{"formula": "NbW3Se8", "sg": "No. 187", "case": "biaxially strained by +3% in the (0001) plane, cell otherwise fixed", "xc": "LDA", "density of states within about 0.4 eV of the Fermi level [states/eV per atom]": 0.229}
{"formula": "RuCoNi2Si8", "sg": "P2/m", "case": "-3% biaxial strain in the (001) plane", "xc": "r²SCAN", "density of states within about 0.4 eV of the Fermi level [states/eV per atom]": 0.236, "energy relative to the unstrained cell [meV/atom]": 24.91, "mean in-plane stress, positive in tension [GPa]": -9.795}
{"formula": "ordered Ta0.5Nb0.5C", "sg": "No. 156", "xc": "r²SCAN", "density of states within about 0.4 eV of the Fermi level [states/eV per atom]": 0.384}
{"formula": "Ti2NbN3", "sg": "No. 47", "xc": "r²SCAN", "density of states within about 0.4 eV of the Fermi level [states/eV per atom]": 0.427}